DFT results

Si-terminated bare CoSi2(111) surface (outermost trilayer Si-Co-Si), S atom (in OS; bonded to O, and to Co and Si of the surface) of reacted SOCl2 (split into OS (on Co and Si) and 2 × Cl (on Co and Si)), coverage 0.91 per nm² / r2SCAN on r2SCAN+rVV10 geometries (remark: other products may be lower) / net Bader charge of the sulfur atom in the ground state: 0.11 e / net Bader charge of the core-ionized sulfur atom, core-hole charge included: 0.02 e / core-hole-induced increase in the adsorbate's Bader electron count (overestimates CT): 0.85
a C dangling bond (backed by three C) near the interface of SiO2 on diamond(111), 0.7 Å into the diamond from interface 1, total charge 0, reaction: C• + H2 → C-H + H / LC-ωPBE (remark: one path at one site in one model; not checked against measurements) / energy change from the isolated neutral dangling bond and gaseous H2 to the initial state: 0.08 eV / saddle-point energy relative to the neutral dangling bond and H2 at infinite separation: 0.74 eV / energy of the final state with respect to the neutral dangling bond plus free H2: 0.00 eV / ΔE_rxn (separated reactants → separated products): -0.05 eV
N vacancy with added F near the interface of pseudomorphic Al0.25Ga0.75N on GaN(0001), 1.6 Å into the GaN from interface 1, the Ga face, (0001), of GaN against Al0.25Ga0.75N / HSE06 (remark: one site in one model; not checked against measurements) / ΔE_rxn for passivation at EF = (EC + EV)/2 of GaN (molecular F2 reservoir, negative = exothermic): -4.23 eV / passivation reaction energy (negative if exothermic) from HF, releasing 1/2 H2 (Fermi level at mid-gap of GaN): -1.33 eV
an isolated pair of neutral Tc and Cs atoms, lowest electronic state found, relative to the separate atoms / scalar-relativistic Hartree-Fock (remark: not checked against measurements) / interatomic potential energy U(r) at r = 0.8 Å: 673.9 eV / interatomic potential energy U(r) at r = 0.9 Å: 432.1 eV / interatomic potential energy U(r) at r = 1 Å: 284.8 eV / interatomic potential energy U(r) at r = 1.1 Å: 188.9 eV / interatomic potential energy U(r) at r = 1.2 Å: 127.3 eV / interatomic potential energy U(r) at r = 1.3 Å: 86.12 eV
aqueous conversion of [VOCl(OH)(H2O)2] (distorted trigonal bipyramidal, doublet) to [VOCl(OH)(H2O)3] (octahedral, doublet), balanced by liquid water / ωB97M-V/SMD//B3LYP-D4 with no outer waters (remark: not checked against measurements) / ΔG⦵ at 25 °C: 11.7 kJ/mol
gaseous NbOF⁻, quartet, anion of: fluorooxoniobium / ωB97M-V//ωB97X-D3(BJ) (remark: the doublet is spin-contaminated, so the true gap may differ much; a ground state's spin is unsure) / E_elec(S = 1/2) − E_elec(S = 3/2): 0.13 eV
amorphous InGaZnO4 quenched at 270 K/ps, O atom (bonded to 1 In and 3 Zn; 3.61 Å from the defect) at interstitial H (charge -1; as a hydroxyl; nearest metals In at 2.5 Å, In at 2.5 Å, In at 2.8 Å, Zn at 2.8 Å and In at 3.0 Å) / r²SCAN (remark: not checked against measurements; a learned potential made the glass; metals trap two of the electrons, and in HSE06 such forms are almost never as stable as charge +1; without the cell's charged background, about 0.2 eV higher per unit of positive charge; with the core hole its sign may differ) / initial-state O 1s core-level shift (CLS) from the mean O binding energy in the defect-free film: 0.30 eV / initial-state O 1s core-level shift (CLS) from the same atom's binding energy in the pristine structure: -0.02 eV
the aqueous equilibrium [RuO(H2O)5]²⁺ + HF ⇌ [RuF(OH)(H2O)4]²⁺ + H2O / PBE0-D3(BJ)/SMD//B3LYP-D4 with no outer waters (remark: not checked against measurements, and ωB97M-V/SMD's mean absolute error on binding constants is 8.1 log units) / log K at 25 °C: -1.7
wurtzite Al0.67Sc0.33N alloyed with Y at 16.7% of the cation sites, stress-free, one quasi-random Al24Sc16Y8N48 cell, lowest unconstrained path found for polarization reversal in 48 formula units / HSE06 on r2SCAN+rVV10 geometries / theoretical band gap (at the transition state): 3.07 eV
ZnF2 (110), reaction Zn* + 2 F* + CO(g) → Zn vacancy + ZnF2(CO)(g) at a top Zn atom (originally bonded to 5 F), 1.65 nm² cell / RPBE//r2SCAN+rVV10 (remark: not checked against measurements) / overall reaction energy per removed atom: 1.74 eV
reaction 5 Mo(N(CH3)2)4(g) + 3 SiH4(g) → Mo5Si3(s) + 16 HN(CH3)2(g) + 4 CH3NCH2(g) / ωB97M(2) with measured sublimation enthalpies and rev-vdW-DF2's formation energy of the solid (remark: the same calculation in ωB97M-V missed its lab check) / enthalpy of reaction at 298 K: -9.19 eV
pair of neutral N and Ag atoms in vacuum, lowest electronic state found, head-on collision, by centre-of-mass energy / scalar-relativistic ωB97M-V (remark: not checked against measurements) / turning-point distance for a collision energy of 1000 eV: 0.4357 Å / turning-point distance for a collision energy of 3000 eV: 0.2813 Å
wurtzite AlN alloyed with Gd at 8.33% of the cation sites, (0001) film at -2% biaxial strain, one quasi-random Al44Gd4N48 cell / r²SCAN (remark: not checked against measurements) / a-axis lattice parameter: 3.109 Å / lattice constant c: 5.109 Å
gas-phase reaction MoOF4 + Si(CH3)(OSiH3)3 → MoO(CH3)F3 + SiF(OSiH3)3, second reactant: a molecular model of a methyl; surface modeled: a low-k organosilicate / PW6B95-D3(BJ)//ωB97X-D3(BJ) (ωB97X-V for some structures) (remark: not checked against measurements; another of the model's groups binds in the highest saddle, which may lie too low) / activation enthalpy at 298 K relative to the separated reactants on the singlet surface: 145.0 kJ/mol
amorphous indium gallium zinc oxide with an atomic ratio of In:Ga:Zn = 1:3:2, O atom (neighbours Ga at 1.84 Å (which has 4 O), In at 2.10 Å (5 O), Zn at 2.13 Å (4 O); 2.56 Å from the defect) at interstitial H (charge 0; as H on metal; nearest metals Zn at 1.9 Å, Zn at 2.5 Å, Ga at 2.5 Å, Zn at 2.7 Å and Ga at 3.0 Å) / LAK on r2SCAN geometries (remark: a learned potential made the glass; the structure isn't a minimum in HSE06; this form is never the stable one in HSE06) / isotropic component of the ¹⁷O hyperfine tensor: -31.3 MHz / principal ¹⁷O HFCC (smallest in magnitude): -19.7 MHz / ¹⁷O hyperfine tensor eigenvalue of second-largest magnitude: -19.8 MHz / ¹⁷O hyperfine principal value (largest in magnitude): -54.4 MHz
aqueous speciation reaction [Si(OH)4] + C2H5NO2 = [Si(C2H4NO2)(OH)3] + H2O, ligand, in any protonation state: glycinate / LC-ωPBE-D3(BJ)/SMD//B3LYP-D4 with no outer waters (remark: not checked against measurements, and ωB97M-V/SMD's mean absolute error on binding constants is 8.1 log units) / log K at 25 °C: -4.4